DFT results

Task: estimate the DFT-r2SCAN result for La<sub>3</sub>CoRu (#11).
Answer: elastic stiffness constant C<sub>46</sub> 0.3 GPa

Q: What does DFT-HSE06 give for Tl<sub>2</sub>CaCuCl<sub>6</sub> (#123)?
A: The calculated smallest valence-to-conduction band separation at the same k-point is 1.48 eV.

Q: What does DFT-r2SCAN give for Zr<sub>2</sub>AsTe (#194)?
A: The mean Zr Bader volume is 15.5 Å3, the mean As Bader volume is 26.1 Å3 and the mean Te Bader volume is 33.9 Å3.

Q: What does r²SCAN + spin-orbit coupling give for RbPbTaO<sub>4</sub> (#11)?
A: The r2SCAN gap with SOC is 3.89 eV.